Calculated properties

formula & space group & case & functional & remark & ω$_{max}$(Γ) [cm^-1] \\
\hline
ordered CaPd$_{2}$Si$_{0.5}$Ge$_{0.5}$Sb & Amm2 & at the lattice parameters of Ca$_{2}$Pd$_{4}$SiGeAs$_{2}$ & SevenNet-0 (machine-learned potential) & without LO-TO splitting & 363 \\
MgZn3Zr4Rh4 & I4mm & -2.4% uniaxial strain along [001], other dimensions held & r2SCAN & without LO-TO splitting & 334 \\
Al1 In2 Ir3 & P4/mmm & biaxially strained by +2.4% in the (001) plane & PET-OMat-S (machine-learned potential) & without LO-TO splitting & 336 \\
Hf1 S6 Ti1 Zr1 & P312 & - & optB88-vdW & without LO-TO splitting & 336 \\
ordered Mg$_{0.5}$Cd$_{1.5}$PbO$_{4}$ & R$\bar{3}$m & - & PET-OMat-S+D3(BJ) (machine-learned potential) & without LO-TO splitting & 559 \\
Cu4 In1 Sc1 & F$\bar{4}$3m & uniaxially strained by +2.4% along [001] & HSE03 & without LO-TO splitting & 285 \\
TlPbI3 & I4/mcm & - & PET-OMat-S (machine-learned potential) & without LO-TO splitting & 113 \\
Ag1 Au1 In2 S4 & I$\bar{4}$ & - & PET-OMat-S (machine-learned potential) & without LO-TO splitting & 294 \\
ordered Mg$_{0.5}$Cd$_{0.5}$Te & P4/mmm & - & PET-OMAD-S (machine-learned potential) & without LO-TO splitting & 163 \\
Ba4PTe2I & I4/mmm & - & r2SCAN & without LO-TO splitting & 229 \\
Ge1 Pb3 & I$\bar{4}$2d & - & LDA & without LO-TO splitting & 185 \\
I1 K2 O6 Y1 & Fm$\bar{3}$m & - & MACE-MPA-0 (machine-learned potential) & without LO-TO splitting & 705 \\
Cd1 Cu6 Si1 & P$\bar{6}$m2 & - & PBEsol & without LO-TO splitting & 257 \\
Mo1 Nb2 Rh1 & Fm$\bar{3}$m & - & PET-OMAD-S (machine-learned potential) & without LO-TO splitting & 208 \\
Mg2 O3 Zn1 & Immm & +3.6% [010]/[100] shear strain & PBEsol & without LO-TO splitting & 489 \\
BaPbCl4 & P4/mmm & - & SevenNet-0 (machine-learned potential) & without LO-TO splitting & 177 \\
In1 Pt2 Sc3 & P4/mmm & - & MACE-MPA-0 (machine-learned potential) & without LO-TO splitting & 235 \\
Cr2 Mn1 & Cmcm & biaxially strained by -1.6% in the (010) plane & r2SCAN & without LO-TO splitting & 341 \\
Cu1 H2 K1 & C2/m & - & r2SCAN & without LO-TO splitting & 1390 \\
Cu1 Ga1 Hg2 S1 Te3 & Cm & biaxially strained by +2.4% in the (001) plane & r2SCAN & without LO-TO splitting & 279 \\
Al4 As3 In1 N2 & R3m & at the lattice parameters of InAl$_{4}$N$_{2}$P$_{3}$ & PET-OMat-S (machine-learned potential) & without LO-TO splitting & 730 \\
ordered In$_{0.5}$Ga$_{0.5}$P$_{0.5}$As$_{0.5}$ & R3m & biaxially strained by -3% in the (0001) plane & HSE06 & without LO-TO splitting & 373 \\
Pb6 S1 Se5 & C2/m & biaxially strained by -1% in the (100) plane & GFN1-xTB (tight binding) & without LO-TO splitting & 236 \\
Au4 Mn1 & I4/m & - & MACE-MPA-0 (machine-learned potential) & without LO-TO splitting & 142 \\
La1 O2 & Amm2 & - & PBEsol & without LO-TO splitting & 853 \\
Ba2 Ni1 Zn1 & R3m & - & r2SCAN & without LO-TO splitting & 151 \\
N2 Ta3 Ti1 & P3m1 & - & PET-OMat-S (machine-learned potential) & without LO-TO splitting & 562 \\
ordered K$_{0.5}$Na$_{0.5}$MgAs & P4mm & - & LDA & without LO-TO splitting & 307 \\
Hf1 S4 Se2 Sn2 & Cm & (001) plane strained biaxially by +2.4%, remaining dimensions unchanged & rVV10 & without LO-TO splitting & 293 \\
MgCuAl & Imma & at 15 GPa & HSE06 & without LO-TO splitting & 526 \\
Pt1 Ta1 & P4/mmm & - & LDA & without LO-TO splitting & 166 \\
Cd1 K2 O4 Pb1 & P2/m & - & LDA & without LO-TO splitting & 469 \\